[TM] Co4PdCu in P-6, -0.8% uniaxial strain along [11-20]: electronic density of states near the Fermi level (within about 0.2 eV) = 0.837 states/eV per atom, spin polarisation in the vicinity of the Fermi level = -66.67 %, maximum site-projected spin moment = 1.817 μ_B
[r²SCAN] monoclinic NiPtAu2Ag4 in Pm, no. 6, (001) biaxial strain, ε = -3%: electronic density of states near the Fermi level (within about 0.2 eV) = 0.428 states/eV per atom, strain energy per atom = 25.96 meV per atom, mean in-plane stress (negative in compression) = -9.172 GPa
[r²SCAN] hexagonal ZrPo in P63/mmc, no. 194: electronic density of states near the Fermi level (within about 0.2 eV) = 0.339 states/eV per atom
[r²SCAN] tetragonal LiZrPdIn in P4/nmm, no. 129: electronic density of states near the Fermi level (within about 0.2 eV) = 0.309 states/eV per atom
[optB88-vdW] Zn2GaSn in Pmma (remark: doubtful): electronic density of states near the Fermi level (within about 0.2 eV) = 0.345 states/eV per atom
[LDA] InB3N3Sb in Cm: electronic density of states near the Fermi level (within about 0.2 eV) = 0.185 states/eV per atom
[r²SCAN] Pd2PtC2 in C2, on the lattice of Pd2PtB2: electronic density of states near the Fermi level (within about 0.2 eV) = 0.390 states/eV per atom
[OFR2] rhombohedral BaCaZn2 in R3m, no. 160: electronic density of states near the Fermi level (within about 0.2 eV) = 0.918 states/eV per atom, mean carrier speed at the Fermi energy = 3.123 10⁵ m/s
[OFR2] LaScCu2Ni2 in P-3m1: electronic density of states near the Fermi level (within about 0.2 eV) = 0.639 states/eV per atom
[r²SCAN] tetragonal Y2Zn2In in P4/mbm, no. 127, lattice parameters set to Y2Au2In values: electronic density of states near the Fermi level (within about 0.2 eV) = 0.656 states/eV per atom
[rev-vdW-DF2] orthorhombic Ag7In in Fmmm, no. 69: electronic density of states near the Fermi level (within about 0.2 eV) = 0.283 states/eV per atom
[rSCAN] α-Ta2C in P-3m1, no. 164: electronic density of states near the Fermi level (within about 0.2 eV) = 0.234 states/eV per atom
[r²SCAN] Sc4AsSb2Bi in P2/m: electronic density of states near the Fermi level (within about 0.2 eV) = 0.142 states/eV per atom
[AM05] Ti2W3Ni in C2, at 4 GPa: electronic density of states near the Fermi level (within about 0.2 eV) = 0.932 states/eV per atom
[LDA] Cu4Ni in I4/mmm: electronic density of states near the Fermi level (within about 0.2 eV) = 0.502 states/eV per atom
[r²SCAN] monoclinic SrHg2InBi in C2/m, no. 12, (010) biaxial strain, ε = +1% (remark: doubtful): electronic density of states near the Fermi level (within about 0.2 eV) = 0.219 states/eV per atom
[HSEsol] TiPdSi in P63mc: electronic density of states near the Fermi level (within about 0.2 eV) = 0.271 states/eV per atom, shear modulus (VRH average) = 78.94 GPa, modulus of elasticity (Hill average) = 205.8 GPa, energy per atom referenced to the Pnma structure = 130.8 meV per atom, Poisson's ratio νH in the Hill approximation = 0.304, longitudinal sound speed in the polycrystalline material = 6.388 km/s
[mBEEF] cubic perovskite LaTiO3, under 8 GPa pressure: electronic density of states near the Fermi level (within about 0.2 eV) = 0.412 states/eV per atom
[WC] TaNbPd6 in P-6m2, +1% biaxial strain in the (11-20) plane: electronic density of states near the Fermi level (within about 0.2 eV) = 0.519 states/eV per atom
[PBEsol] orthorhombic MoIr2Co in Ama2, no. 40: electronic density of states near the Fermi level (within about 0.2 eV) = 0.780 states/eV per atom, maximum site-projected spin moment = 0.000 μ_B
[TPSS] tetragonal ScNbP2 in P4/mmm, no. 123: electronic density of states near the Fermi level (within about 0.2 eV) = 0.541 states/eV per atom, mean carrier speed at the Fermi energy = 6.014 10⁵ m/s
[r²SCAN] α-ThSi2-type LaSi2 in I41/amd, no. 141: electronic density of states near the Fermi level (within about 0.2 eV) = 0.432 states/eV per atom
[N12] hexagonal Sr2Ag2PSb in P-6m2, no. 187: electronic density of states near the Fermi level (within about 0.2 eV) = 0.052 states/eV per atom
[vdW-DF-C09] hexagonal Cu2Bi in P63/mmc, no. 194, lattice parameters set to Cu2In values: electronic density of states near the Fermi level (within about 0.2 eV) = 0.328 states/eV per atom